Simulation summary

Formula & Space group & Method & Density [g/cm³] & Energy relative to competing phases [meV/atom] & Cohesive energy [eV atom⁻¹] \\
\hline
lanthanum copper oxytelluride (LaCuOTe) & P4/nmm & r2SCAN & 7.02 & 9 & 5.32 \\